Calculated properties

crystal & case & theory & remark & min E$_{seg}$ vs. substitutional solute in bulk RhAl (E$_{seg}$ < 0: segregation favored) [eV] \\
\hline
RhAl (CsCl prototype), Σ3 (111)[1$\bar{1}$0] symmetric tilt grain boundary, Ag on Al site & A = 0.61 nm² per solute & PBEsol & not checked against measurements & -0.44 \\